[r2SCAN meta-GGA] β-Si3N4 (P63/m), C on N's site next to Ti on Si's site, charge -1, on the N site with 3 Si at 1.73 to 1.74 Å: mean QTAIM charge q(N) of 3 atoms 2.3 Å from the centre of the defect = -2.11 e, mean QTAIM charge q(Si) of 2 atoms 2.4 Å from the centre of the defect = 3.02 e, Bader charge of one Si atom 3.0 Å from the defect center = 3.09 e, mean QTAIM charge q(Si) of 2 atoms 3.1 Å from the centre of the defect = 3.09 e, mean QTAIM charge q(N) of 2 atoms 3.1 Å from the centre of the defect = -2.32 e, mean QTAIM charge q(N) of 2 atoms 3.5 Å from the centre of the defect = -2.32 e